DFT results

SiCl$_3$I* → SiCl$_2$I* + Cl* on the Si-terminated NbSi$_2$(10-12) surface was studied in RPBE//rev-vdW-DF2 (remark: further bonds break past the saddle; the reactant is unbound in this method, so this means little), where its transition-state energy relative to the adsorbed reactant equals 0.67 eV.
NH$_3$ overlayer on Cu(111) (0.9 nm² cell) was studied in RPBE//rev-vdW-DF2 (remark: at best metastable in rev-vdW-DF2), where its mean energy of adsorption per adsorbed species at 5.5 nm⁻² (more negative = stronger binding, zero = unbound) equals 0.11 eV.
the homogeneous gas reaction in which Ru(CH$_2$CHCHCH$_2$)(CO)$_2$ oxidatively adds NH$_3$ to afford RuH(CH$_2$CHCHCH$_2$)(NH$_2$)(CO)$_2$ was studied in PBE0-D3(BJ)//ωB97X-D3(BJ) (remark: the same calculation in ωB97M-V missed its lab check on transition metals' reaction enthalpies; a species has a lower, rearranged form), where its ΔH of reaction at 298 K equals 40.0 kJ mol⁻¹.
F⁻ production by DEA to gas-phase RuF(OH) with Ru(OH) as the neutral fragment was studied in PBE0-D3(BJ)//ωB97X-D3(BJ) (remark: not checked against measurements), where its thermochemical reaction threshold ΔE(0 K) equals 1.86 eV.
the gas-phase dissociative ionization e⁻ + GeMeCl → GeCl + CH3⁺ + 2 e⁻ was studied in B2GP-PLYP-D3(BJ)//ωB97X-D3(BJ) (remark: not checked against measurements), where its thermochemical reaction threshold ΔE(0 K) equals 12.44 eV.
Within scalar-relativistic r2SCAN, an isolated neutral Ar–Ti atom pair (lowest electronic state found, the interaction energy over the bare nuclei's repulsion) (remark: not checked against measurements; r2SCAN's free Ti atom has a configuration that isn't the lowest in CCSD(T)) is found to have a ratio of the interatomic potential to the unscreened nuclear Coulomb repulsion at 0.8 Å of 0.0277, a ratio of the interatomic potential to the unscreened nuclear Coulomb repulsion at 0.9 Å of 0.0195, a ratio of the interatomic potential to the unscreened nuclear Coulomb repulsion at 1 Å of 0.0144, a ratio of the interatomic potential to the unscreened nuclear Coulomb repulsion at 1.1 Å of 0.0111, a ratio of the interatomic potential to the unscreened nuclear Coulomb repulsion at 1.2 Å of 0.00835 and a ratio of the interatomic potential to the unscreened nuclear Coulomb repulsion at 1.3 Å of 0.00627.
Within r2SCAN+rVV10 with HSE06 band edges, interstitial F in 2H-WSe2 [P63/mmc] (in the growth that favours it most, with chemical potentials relative to the elements of -3.09 eV for F) (remark: a lower state may be missing; not checked against measurements) is found to have a defect formation energy at the valence band maximum (q = +1) of 2.83 eV, a defect formation energy at the valence band maximum (q = -1) of 2.42 eV and an E$_{form}$ (E$_F$ at midgap) of 1.66 eV.
Within DFT-r2SCAN, Mo on Ti's site in tetragonal PbTiO3 [P4mm] (remark: the spin is unsure) is found to have a number of unpaired electrons in the +2 charge state of 0.0, a number of unpaired electrons in the +1 charge state of 1, a number of unpaired electrons in the 0 charge state of 2, a μ_Mo in the PAW sphere at defect charge state q = +1 of 0.72 μ_B and a μ_Mo in the PAW sphere at defect charge state q = 0 of 1.40 μ_B.
Fe on Ti's site in TiN [Fm-3m] was studied in optB86b-vdW on r2SCAN geometries (remark: not checked against measurements), where its Fe impurity formation energy, referenced to bulk Fe and bulk Ti equals 3.92 eV.
Within r2SCAN with HSE06 band edges, Er on Ge's site in GeSi3 [P-4m2] (an ordered alloy, with chemical potentials relative to the elements of 0 eV for Er and 0 eV for Ge) (remark: not converged with the cell's size; the guest's 4f shell is frozen; not checked against measurements) is found to have a defect formation energy at the valence band maximum (q = 0) of 2.64 eV, a defect formation energy at the valence band maximum (q = -1) of 2.83 eV, a defect formation energy at the valence band maximum (q = -2) of 4.31 eV and an E$_{form}$ (E$_F$ at midgap) of 2.37 eV.
An In atom (bonded to 6 O; 3.09 Å from the defect) at an O vacancy holding two H (charge +2; as one H on metal and a hydroxyl; the missing O was bonded to 4 In; nearest metals In at 2.1 Å, In at 2.2 Å, In at 2.3 Å, In at 2.6 Å and In at 3.6 Å) in amorphous indium gallium oxide with an atomic In:Ga ratio of 2:1 was studied in LAK on r2SCAN geometries (remark: such values missed their lab check, which had only other elements; a learned potential made the glass), where its indium-115 quadrupolar coupling C_Q equals -163 MHz.
Within scalar-relativistic Hartree-Fock, an isolated neutral Se–Bi atom pair (lowest electronic state found, head-on collision, by centre-of-mass energy) (remark: not checked against measurements; lacks spin-orbit coupling, which matters here) is found to have a minimum internuclear distance at a collision energy of 1 eV of 2.094 Å, a minimum internuclear distance at a collision energy of 3 eV of 1.977 Å, a minimum internuclear distance at a collision energy of 10 eV of 1.765 Å, a minimum internuclear distance at a collision energy of 30 eV of 1.518 Å and a minimum internuclear distance at a collision energy of 100 eV of 1.219 Å.
the gas-phase dissociative ionization e⁻ + Al(SiCl3)Cl2 → Al(SiCl3)Cl + Cl⁺ + 2 e⁻ was studied in ωB97M-V//ωB97X-D3(BJ) (remark: not checked against measurements), where its thermochemical reaction threshold ΔE(0 K) equals 17.95 eV.
Within r2SCAN+rVV10, a neutral Al atom on Ga's site in H-terminated GaN(000-1) (H on three top atoms in four, 1.05 nm² cell) is found to have a Bader charge of the Al atom (in the second atomic layer) of 2.50 e, a Bader charge of the Al atom (in the fourth atomic layer) of 2.50 e and a Bader charge of the Al atom (in the sixth atomic layer) of 2.50 e.
the gas-phase dissociation Sr(C5Me5)⁻ → Sr + C5Me5⁻ was studied in ωB97M-V//ωB97X-D3(BJ) (remark: not checked against measurements), where its dissociation energy D_0 equals 2.03 eV.
the aqueous equilibrium [Zn(NO3)(H2O)5]⁺ + NO3⁻ ⇌ [Zn(NO3)2(H2O)4] + H2O (ligand, in any protonation state: nitrate) was studied in r2SCAN-D4/SMD//B3LYP-D4 with 12 explicit outer waters (remark: the same calculation in ωB97M-V/SMD missed its lab check; the method's mean absolute error on like measurements is 1.9 log units), where its lg K for complex formation at 25 °C equals 2.2.
A Cu dopant on a Si site (Cu$_\text{Si}$) in 4H-SiC [P6$_3$mc] (on the hexagonal site of Si, net spin 1 μB at charge -2 and 0 μB at charge -3) was studied in DFT-HSE06 (remark: such barriers missed their lab check, and real ones can be far lower), where its classical thermal barrier for electron capture from the 1D configuration-coordinate model, starting charge state -2 equals 0.01 eV and its E$_b$ (Marcus), electron capture, q = -2 equals 0.01 eV.
The initial uptake of bis(ethylcyclopentadienyl)ruthenium after the inhibitor aniline (100 Pa; a full layer wherever it stays) on bare Mo(110) versus methylated amorphous SiO2 (a model of SiOCH), with 2.8 Si-CH3 and 1.4 OH per nm² (precursor at 10 Pa) was studied in transition-state theory on optB88-vdW//r2SCAN+rVV10 (no better than guessing on published processes) (remark: r2SCAN+rVV10 missed its lab check on sticking probabilities; first steps on ideal surfaces, not a film's selectivity; one patch of a glass that a learned potential made; the limits are for a further step that takes 1 s or no time; the slab may have a lower form; this approach missed its lab check on selectivity; uptake on SiOCH is rough), where its lower bound on the uptake rate on Mo(110) relative to that on SiOCH at 150 °C, as log10 equals -17.6, its lower bound on the uptake rate on Mo(110) relative to that on SiOCH at 250 °C, as log10 equals -12.2, its lower bound on the uptake rate on Mo(110) relative to that on SiOCH at 350 °C, as log10 equals -11.1, its upper limit of the log10 uptake-rate ratio Mo(110)/SiOCH at 150 °C equals -5.1, its upper limit of the log10 uptake-rate ratio Mo(110)/SiOCH at 250 °C equals -5.1 and its upper limit of the log10 uptake-rate ratio Mo(110)/SiOCH at 350 °C equals -5.1.
Within ωB97M-V//ωB97X-D3(BJ), the gas-phase dissociation AuMe(NH3)⁺ → Au(NH3) + CH3⁺ (remark: not checked against measurements) is found to have a dissociation energy D_0 of 4.82 eV.
h-GaN (layers fixed flat) with 25% Sc on the cation sublattice in fully substituted c-axis columns (stress-free, Ga36Sc12N48 cell) was studied in DFT-PBEsol (remark: not checked against measurements), where its ΔE relative to wurtzite equals 257.4 meV per formula unit.
Within optB88-vdW//r2SCAN+rVV10, the reaction HfCp2Cl2 → Hf(C5H5)Cl2* + C5H5* (HfCp2Cl2 = dichlorobis(cyclopentadienyl)hafnium) on bare (111) face of platinum (1.07 nm² cell) (remark: r2SCAN+rVV10 missed its lab check on barriers; a lower, reacted state exists; its electronic state is in doubt; the saddle covers only part of the step; the saddle may be that of another motion) is found to have a transition-state energy relative to the adsorbed state of 0.41 eV.
the gas-phase reaction Ta(NtBu)(NMe2)3 + H2 → Ta(NtBu)H(NMe2)2 + HNMe2 was studied in transition-state theory on PBE0-D3(BJ) (remark: not checked against measurements), where its common logarithm of the pseudo-unimolecular rate constant in s⁻¹ at 200 °C with the co-reactant at 100 Pa equals -6.4, its common logarithm of the pseudo-unimolecular rate constant in s⁻¹ at 300 °C with the co-reactant at 100 Pa equals -4.6 and its common logarithm of the pseudo-unimolecular rate constant in s⁻¹ at 400 °C with the co-reactant at 100 Pa equals -3.3.
Within rev-vdW-DF2, the reaction Rh(CH2CHCHCH)(Cp)* → Rh(Cp)* + CH2CHCHCH* on Rh(111) (remark: this method puts whole depositions too far uphill) is found to have a reaction energy E$_{rxn}$, non-interacting separate adsorbates of 0.02 eV.
wurtzite GaN co-doped with Ca (25% of cation sites) and Hf (25% of cation sites) (stress-free, one quasi-random Ga24Ca12Hf12N48 cell, uniform polarization reversal through the layered hexagonal structure) was studied in DFT-r2SCAN (remark: not checked against measurements), where its ferroelectric switching barrier equals 139.6 meV per formula unit, its energy of the polarization-reversed state with respect to the starting state, for a fixed dopant arrangement equals -3.3 meV per formula unit and its spontaneous polarisation along c, taken as half the switched charge equals 99.6 μC cm⁻².